Task: estimate the DFT-PBEsol result for the (010) surface of Ge3 Ni1 Pt2 Ti3 [Imm2, No. 44] (film thickness 12.3 Å).
Answer: valence band maximum below the vacuum level 4.31 eV

Q: What does DFT-HSE06 give for a neutral missing selenium atom (next to 1 Cd and 3 Zn) in Cd1 Se2 Te1 Zn2 [Cm, No. 8] (36-atom simulation cell)?
A: The computed max. energy gap near E<sub>F</sub> is 1.969 eV and the computed energy gap between occupied and unoccupied states is 1.969 eV.

Q: What does SG4 give for Au4 Ga3 La2 Zn1 [C222, No. 21]?
A: The electronic DOS in a window of about ±0.4 eV centered on the Fermi energy is 0.568 states/eV per atom.

Task: estimate the DFT-r2SCAN result for a molybdenum substitutional on arsenic in Ag1 As1 Ca1 O4 [Cmcm, No. 63] (1 out of 4).
Answer: lattice parameter a 5.924 Å, lattice constant b 9.368 Å, c-axis length 7.147 Å, average distance from the impurity site to the 4 nearest atoms 1.818 Å and ΔV/V (per-atom volumes) 2.199 %

Q: What does DFT-r2SCAN give for Ti2Co3NiAl10 [Amm2]?
A: The volume per atom is 13.5 A^3/atom.

Q: What does SOGGA give for the (010) surface of Ba5ZnIn2 [Pbam] (21.2 Å film) (remark: doubtful: it includes the strain energy of another functional's geometry)?
A: The surface energy γ is 0.39 J m⁻².

Q: What does r2SCAN+SOC give for the (010) surface of Ag2 Pd3 Sn1 [Cmmm, No. 65] (film thickness 18.4 Å)?
A: The E<sub>vac</sub> − E<sub>F</sub> is 4.39 eV.

Task: estimate the DFT-PBEsol result for Fe4 Si2 Zr1 [P4<sub>2</sub>/mnm, No. 136].
Answer: volume per atom 12.2 A^3/atom

Task: estimate the DFT-PBEsol result for the (110) surface of At1 P1 Zn2 [I-42d, No. 122] (film thickness 6.3 Å).
Answer: CBM depth below vacuum 3.83 eV

Task: estimate the HLE16 result for the (010) surface of MgHg2SSe2 [Cmc21] (7.3 Å film).
Answer: computed lowest direct bandgap 2.035 eV

Task: estimate the r2SCAN+SOC result for Ba2 Mg1 P2 [Cmc2<sub>1</sub>, No. 36].
Answer: electron band mass 0.46 m_0

Task: estimate the DFT-PBEsol result for the (11-20) surface of SrNiTeO6 [P312] (10.0 Å film) (remark: doubtful: the cells may be in different spin or electronic states, so their differences needn't come from the stated change).
Answer: valence band maximum below the vacuum level 5.99 eV

Task: estimate the DFT-r2SCAN result for Li1 Nb2 O4 [Pnnm, No. 58].
Answer: electronic DOS in a window of about ±0.4 eV centered on the Fermi energy 0.492 states/eV per atom

Task: estimate the evGW0@r2SCAN result for a palladium substitutional on cobalt in Co2 Rb2 Rh1 S4 [Fmmm, No. 69] (1 out of 8).
Answer: computed max. energy gap near E<sub>F</sub> 0.569 eV and computed energy gap between occupied and unoccupied states 0.569 eV

Task: estimate the DSH result for a neutral missing oxygen atom (3-fold site) in Al1 Lu1 O3 [Imma, No. 74] (40-atom simulation cell) (remark: doubtful).
Answer: computed max. energy gap near E<sub>F</sub> 3.863 eV

Q: What does DFT-PBEsol give for the (001) surface of CrAl2 [I41/amd] (17.3 Å film)?
A: The E<sub>vac</sub> − E<sub>F</sub> is 4.59 eV.

Task: estimate the PET-OMAD-S (machine-learned potential) result for Ag1 Pd4 Sn1 [C2/m, No. 12] (remark: without LO-TO splitting).
Answer: top zone-centre optical mode 203 cm-1

Task: estimate the r2SCAN+SOC result for a germanium substitutional on silicon (site 1 of 2) in Ir1 Nb2 Pd1 Si2 [Pmc2<sub>1</sub>, No. 26] (1 out of 8) (remark: doubtful: it includes the strain energy of another functional's geometry).
Answer: substitution energy 0.82 eV

Q: What does DFT-HSE06 give for a neutral missing oxygen atom (3-fold site) in Li1 Mn1 O4 P1 [Cmcm, No. 63] (pure-element reservoirs, 28-atom supercell) (remark: not the ground state; doubtful: it includes the strain energy of another functional's geometry)?
A: The energy of formation is 4.79 eV.

Task: estimate the DFT-r2SCAN result for the (11-20) surface of BaCuBi [P-6m2] (4.6 Å film).
Answer: CBM depth below vacuum 2.32 eV

Task: estimate the DFT-PBEsol result for a tin substitutional on gallium (site 2 of 2) in Ag1 Au1 Ga2 Se4 [I-4, No. 82] (x_Sn = 12.5%).
Answer: lattice parameter a 5.904 Å, c-axis length 11.36 Å, average distance from the impurity site to the 4 nearest atoms 2.684 Å and ΔV/V (per-atom volumes) 2.235 %

Q: What does DFT-r2SCAN give for In substituting for Ti in C54 TiSi2 [Fddd] (1 in 12)?
A: The electronic DOS in a window of about ±0.4 eV centered on the Fermi energy is 0.346 states/eV per atom.

Q: What does sX-LDA give for the (100) surface of Cl1 H1 O1 Rb2 [P2<sub>1</sub>/m, No. 11] (film thickness 12.5 Å)?
A: The valence band maximum below the vacuum level is 5.48 eV.

Q: What does r2SCAN+D3(BJ)-ATM give for the neutral nitrogen self-interstitial in pyrite-type PdN<sub>2</sub> (Pd-rich case, periodic cell with 48 atoms) (remark: doubtful: it includes the strain energy of another functional's geometry)?
A: The energy of formation is 2.73 eV.

Q: What does MACE-MPA-0 (machine-learned potential) give for K2TeSe3 [P21/c]?
A: The enthalpy of formation is -0.73 eV per atom.

Q: What does DFT-HSE06 give for Ni5 Pd4 [I4/mmm, No. 139]?
A: The net magnetic moment μ is 0.58 μ_B/atom.

Task: estimate the DFT-PBEsol result for Ge2 Ho1 Ru2 [I4/mmm, No. 139].
Answer: electronic DOS in a window of about ±0.2 eV centered on the Fermi energy 1.230 states/eV per atom, near-E<sub>F</sub> spin polarization -54.24 % and maximum atom-resolved spin moment 3.632 μ_B
In experiments on it, the ordered moment is 6.6 μB (for Ho).

Q: What does PET-OMAD-S (machine-learned potential) give for Al4 As3 Ga1 P2 [R3m, No. 160]?
A: The lowest zone-centre optic mode frequency (negative when imaginary) is 46.56 cm-1.

Task: estimate the DFT-r2SCAN result for a copper substitutional on platinum (4-fold site) in Ca2 Pt3 Si4 Ti1 [C222, No. 21] (1 out of 9).
Answer: electronic DOS in a window of about ±0.4 eV centered on the Fermi energy 0.425 states/eV per atom

Q: What does DFT-r2SCAN give for a neutral zirconium-on-copper antisite defect in Cu1 Mg1 Zr4 [P4/mmm, No. 123] (pure-element reservoirs, 24-atom supercell)?
A: The energy of formation is 1.81 eV.

Task: estimate the DFT (LDA) result for Re1 Se4 Zr1 [C2/m, No. 12].
Answer: electronic DOS in a window of about ±0.4 eV centered on the Fermi energy 0.500 states/eV per atom

Q: What does DFT-HSE06 give for the (001) surface of Ba1 O3 Sn2 [Imma, No. 74] (film thickness 5.1 Å)?
A: The valence band maximum below the vacuum level is 4.73 eV.